Calculations on the reaction Si-H* + SnCl4 → Si-Cl* + SnHCl3 on Si(110) surface with each topmost Si atom capped by one hydrogen atom (1.25 nm² periodic slab, gas held at 10 Pa) with transition-state theory on r2SCAN+rVV10 (remark: this method missed its lab check on sticking probabilities) yield a k_B T² d ln k/dT for the reaction from the adsorbed state at 250 °C of 1.34 eV, a log10(ν / s⁻¹) of the reaction out of the adsorbed state at 250 °C of 12.1, a log10 of the forward rate constant from the adsorbed state (s⁻¹) at 250 °C of -0.7, a log k_b (base 10, backward reaction, s⁻¹) at 250 °C of -2.1 and a log10 of the reaction probability per surface collision at 250 °C of -14.4. Calculations on the reaction O-H* + HfCp2Me2 → O-Hf(C5H5)2Me* + CH4 (HfCp2Me2 = bis(cyclopentadienyl)dimethylhafnium) on β-Si3N4(0001) with mixed OH/NH termination (6.0 and 6.0 groups per nm², respectively) (1.50 nm² periodic slab, gas held at 10 Pa) with transition-state theory on HSE06-D3(BJ)//r2SCAN+rVV10 (remark: r2SCAN+rVV10 missed its lab check on sticking probabilities; the slab has a lower form) yield a k_B T² d ln k/dT for the reaction from the adsorbed state at 250 °C of 0.37 eV, a log10 of the forward rate constant from the adsorbed state (s⁻¹) at 250 °C of 8.4, a log k_b (base 10, backward reaction, s⁻¹) at 250 °C of -10.9 and a log10 of the reaction probability per surface collision at 250 °C of -2.9. Calculations on the reaction Hf(NO3)4 → Hf(NO3)3* + NO3* on amorphous HfO2 with 6.7 OH per nm² (1.19 nm² cell, gas at 10 Pa) with transition-state theory on HSE06-D3(BJ)//r2SCAN+rVV10 (remark: r2SCAN+rVV10 missed its lab check on sticking probabilities; a higher saddle may lie on the way; a lower, reacted state exists; one patch of a glass that a learned potential made) yield a k_B T² d ln k/dT for the reaction from the adsorbed state at 250 °C of 0.20 eV, a log10 of the forward rate constant from the adsorbed state (s⁻¹) at 250 °C of 11.9, a log k_b (base 10, backward reaction, s⁻¹) at 250 °C of 8.4 and a lg(r_f / s⁻¹) per site, reverse reaction excluded, T = 250 °C of 4.0. Calculations on the reaction ZnEt2 → ZnEt* + Et* (ZnEt2 = diethylzinc) at a full inhibitor layer of aniline (bound by aniline → C6H6N* + ½ H2; 2.6 per nm²), less one molecule per cell, on bare Mo(110) (1.54 nm² cell, gas at 10 Pa) with transition-state theory on optB88-vdW//r2SCAN+rVV10 (remark: not checked against measurements; from a constrained structure, not a true saddle; with estimated vibrations) yield a k_B T² d ln k/dT for the reaction from the adsorbed state at 250 °C of 0.16 eV, a log10 of the forward rate constant from the adsorbed state (s⁻¹) at 250 °C of 11.6, a log k_b (base 10, backward reaction, s⁻¹) at 250 °C of 7.6 and a log10 of the reaction probability per surface collision at 250 °C of 0.0.